HSE06 hybrid DFT run on ordered Al₀.₅In₀.₅O (I4mm, #107) finished: highest phonon frequency at q = 0 for the cell used in the calculation = 712.4 1/cm, excess enthalpy over a mechanical mixture of I4/mmm InO and I4/mmm AlO = -24.18 meV atom⁻¹
DFT (PBEsol) run on KMg2Cd2Bi3 (R-3m) finished: elastic stiffness coefficient c44 = 11.86 GPa, Poisson's ratio (Voigt–Reuss–Hill average) = 0.284, longitudinal wave speed cL in a polycrystal = 2.647 km s⁻¹, transverse sound velocity vt of the polycrystalline aggregate = 1.454 km s⁻¹, θD from the mean sound velocity = 152.3 K
WC run on Ti₂IrSi₂ (P4/mbm, #127) finished: theoretical band gap = 0.00 eV
r2SCAN meta-GGA run on K2Au2Se3S (Amm2) finished: enthalpy of formation = -0.71 eV per atom
r2SCAN meta-GGA run on BaMgBiF (P4/nmm), +1% biaxial strain in the (001) plane finished: static relative permittivity = 16.0
PET-MAD-S 1.6 (machine-learned potential) run on Li₅H₄F (C2/m, #12) finished: enthalpy of formation = -0.99 eV per atom
HSE06 hybrid DFT run on Ba2AgCu (R3m), -1% biaxial strain in the (11-20) plane (remark: without LO-TO splitting) finished: highest-frequency Γ mode without LO–TO splitting = 128 1/cm
BLYP run on ScB₃N₄ (P4̄m2, #115) (remark: doubtful: the gap is so narrow that the bands may be crossed or inverted) finished: theoretical band gap = 0.03 eV
BLYP run on Zr₂PtAl₃ (P3m1, #156), using the Ti₂PtAl₃ cell parameters finished: DOS within ~0.2 eV of EF = 0.813 states/eV per atom
MACE-MPA-0 (machine-learned potential) run on Y₂Au₂Ga (Cmmm, #65) finished: enthalpy of formation = -0.75 eV per atom
DFT-LDA run on ordered Mg₀.₅Zn₀.₅Te (Pmc2₁, #26) finished: V/N = 30.1 Å³/atom
r2SCAN meta-GGA run on Ta₂VPt (P4/mmm, #123) finished: ρ_calc = 15.70 g/cm³, average nearest-neighbor distance = 2.731 angstrom, lattice parameter a = 3.209 angstrom, c = 6.242 angstrom, average Ta-site bond length (14 nearest neighbors) = 2.937 angstrom
HSE06 hybrid DFT run on Cs₂Na₂HgSb₂ (R3̄m, #166) finished: theoretical band gap = 1.31 eV
PET-OMat-S (machine-learned potential) run on CaCo₂SiP (I4mm, #107) finished: lowest zone-center optical phonon frequency (negative if imaginary) = 207.2 1/cm
HSE06+BSE run on t-HfO₂ finished: refractive index at 589 nm including excitonic effects = 2.249 [expt.: HfO2 (phase not stated): refractive index 2.122 (at 589 nm)]
MACE-MPA-0 (machine-learned potential) run on CaRuCoAs₂ (I4̄m2, #119) (remark: doubtful: it relaxed to a cell whose proportions differ from the given one's by over 8%; without LO-TO splitting) finished: highest-frequency Γ mode without LO–TO splitting = 268 1/cm
r²SCAN+SOC run on LaLiAuAg (R3m, #160) finished: DOS within ~0.2 eV of EF = 0.753 states/eV per atom, mean Fermi velocity ⟨vF⟩ = 2.853 10⁵ m/s
r2SCAN meta-GGA run on In₂AlPTe₃ (Cm, #8) finished: ρ_calc = 5.085 g/cm³, average nearest-neighbor distance = 2.601 angstrom, lattice parameter a = 14.24 angstrom, unit-cell parameter b = 4.208 angstrom, c = 7.394 angstrom, cell angle beta (conventional cell) = 98.92 °
MEAM (force field) run on α-TiPt, uniaxial [001] strain of +1.5% finished: lowest zone-center optical phonon frequency (negative if imaginary) = 99.16 1/cm
r2SCAN meta-GGA run on Ge₂MnSe₄ (R3̄m, #166), at 2 GPa finished: DOS within ~0.2 eV of EF = 0.380 states/eV per atom, spin polarization near EF = 48.59 %, max. atomic spin moment ms = 3.923 Bohr magnetons
DFT (PBEsol) run on MnFePd (I4mm, #107) (remark: not the ground state) finished: V/N = 13.3 Å³/atom
PET-OMat-S (machine-learned potential) run on CdAs₂ (I4₁22, #98), (110) in-plane biaxial strain of -4.5% finished: strain-induced change in total energy = 28.51 meV atom⁻¹, average in-plane stress (tensile positive) = -4.061 GPa
r2SCAN meta-GGA run on ordered AlAs₀.₈Sb₀.₂ (I4̄m2, #119) finished: lattice parameter a = 4.088 angstrom, c = 28.85 angstrom, ρ_calc = 3.832 g/cm³, average nearest-neighbor distance = 2.489 angstrom, distance from aluminum to the closest atom in its first coordination shell = 2.473 angstrom, longest Al bond length in the first coordination shell = 2.617 angstrom
DFT (PBEsol) run on Hf₂Sn₂O (P4/mmm, #123) finished: V/N = 19.1 Å³/atom
DFT (PBEsol) run on CuHf₂Sb₃ (P4̄m2, #115) finished: enthalpy of formation = -0.40 eV per atom
r²SCAN+SOC run on InAl₃As₃N (Pm, #6) finished: DOS within ~0.2 eV of EF = 0.070 states/eV per atom
BEEF-vdW run on Ti₂GaS (R3m, #160) finished: DOS within ~0.2 eV of EF = 0.797 states/eV per atom, mean Fermi velocity ⟨vF⟩ = 2.482 10⁵ m/s
DFT-LDA run on FeMn₃B₂ (Fmm2, #42), (001) in-plane biaxial strain of +2% finished: theoretical band gap = 0.00 eV
DFT (PBEsol) run on CaScSb (P4/nmm, #129) finished: V/N = 26.3 Å³/atom
rVV10 run on Cr2S3Se (P3m1), at 2 GPa finished: lowest zone-center optical phonon frequency (negative if imaginary) = 31.84 1/cm
GAM run on TiIr (Cmmm, #65) finished: enthalpy of formation = -0.72 eV per atom
HSE06 hybrid DFT run on D022 TiAl₃ finished: DOS within ~0.4 eV of EF = 0.346 states/eV per atom, highest phonon frequency at q = 0 for the cell used in the calculation = 360.8 1/cm